First-principles data

Co2Ag2In3Sb3 (P3m1, no. 156), at a pressure of 4 GPa
functional: OFR2
mean atomic volume: 19.9 Å³ per atom